Computed values

Compound  Symmetry  Case  Theory  Remark  Result
Sn₄S₅  No. 87  -  HSE06  -  DOS near EF (about ±0.4 eV) 0.332 states/eV per atom
Hf₂Mn₃Ga  No. 166  -  HSE06  -  DOS near EF (about ±0.4 eV) 0.575 states/eV per atom
CuAu-ordered CuInS₂  -  Fe replacing In, 1-in-8 replacement  HSE06  -  substitution energy 0.42 eV
Rh₃Co₇  No. 187  -  HSE06  -  DOS near EF (about ±0.4 eV) 0.388 states/eV per atom; spin polarization P close to the Fermi level -28.60 %; maximum spin magnetic moment on a single atom 2.174 μB
Ga₂Al₂BAs₅  No. 8  neutral native B interstitial, 30-atom supercell  HSE06  -  calculated largest Eg near the Fermi energy 1.101 eV; calculated HOMO-LUMO energy gap ΔEHL 0.000 eV
Sc₄Ir₂Rh  No. 166  (0001) surface, d_slab = 14.6 Å  r2SCAN+D3(BJ)-ATM+SOC  -  DOS near EF (about ±0.2 eV) 0.547 states/eV per atom
Y2PtIn  P4/mmm  (110) surface, 7.5 Å film  PBEsol  -  vacuum work function 3.56 eV
SiCO4  P1  -  WC  -  me* 1.21 m_0
Pb₃Se₂Te  No. 10  -  HSEsol  -  calculated band gap Eg 0.52 eV
Ba4PtP  C2/c  (001) surface, 9.5 Å film  HSE06  doubtful: it includes the strain energy of another functional's geometry  surface energy γ 0.27 J/m²
Ga₂STe₂  No. 44  neutral antisite S on the Te sublattice, 35-atom supercell  r2SCAN  -  mean outward NN displacement Δr around the defect -0.166 Å; largest displacement magnitude among host-lattice atoms 0.215 Å
La₂GeI₂  No. 166  ultrathin sheet, number of layers: 1  HSE06+D3  -  me* 0.27 m_0
WCl4  C2/m  neutral Cl interstitial, 40-atom cell  HSE06  doubtful  calculated largest Eg near the Fermi energy 0.819 eV
In3Ga3STe5  Cm  sheet, 2 layers  SOGGA  -  calculated Eg^dir 0.947 eV
Y3Ta6ON11  Cm  middle pair  HISS  doubtful: it includes the strain energy of another functional's geometry  pair binding energy (negative = bound) 0.069 eV
AgCuAl₂S₄  No. 121  -  HSE06  -  calculated largest Eg near the Fermi energy 2.610 eV; calculated HOMO-LUMO energy gap ΔEHL 2.610 eV
Na₂TeF₆  No. 149  -  LDA  -  calculated band gap Eg 3.58 eV
CaMgAl  P-62m  (10-10) surface, 20.3 Å film  PBEsol  -  vacuum work function 3.13 eV
Mg₃Pt₂Au  No. 123  neutral antisite Mg on the Au sublattice, 54-atom supercell  vdW-DF-cx  -  DOS near EF (about ±0.4 eV) 0.253 states/eV per atom
Zr3RhCo2Ga3  -  (10-10) film, about 12 Å thick (on the ordered crystal's own axes), with Mn for the outermost Co  r2SCAN  doubtful: the cells may be in different spin or electronic states, so their differences needn't come from the stated change  DOS near EF (about ±0.2 eV) 0.576 states/eV per atom
Hf₂IrRhAs₂  No. 115  -  optB88-vdW  -  volume 19.2 Å^3/atom
Ta₃Co₆AsP₅  No. 12  pair in the close arrangement  r2SCAN+rVV10  -  DOS near EF (about ±0.4 eV) 0.556 states/eV per atom
VTa₃NbC₅  No. 160  neutral antisite vanadium on the Nb sublattice, 40-atom supercell, referenced to the pure elements  SevenNet-0 (machine-learned potential)  -  formation energy E_f 0.34 eV
InGaSSe  No. 12  Ge replacing Ga, 1-in-6 replacement  r2SCAN+D3(BJ)  -  cell spin magnetic moment 1 μB; maximum spin magnetic moment on a single atom 0.189 μB